Calculated properties

Compound; Space group; System; Method; Remark; Result
Mn2Sb2O5; P-3m1; at 4.5 GPa; optB88-vdW; doubtful: the average over energy may be far from the value at the Fermi level itself, and can even change the other way; "DOS within ~0.2 eV of EF 0.116 states/eV per atom; near-EF spin polarization 65.60 %"
Pb2ZrTiO6; Amm2; -2% uniaxial strain along [100]; DFT-PBEsol; doubtful; harmonic mean of the directional hole effective masses 0.553 m_e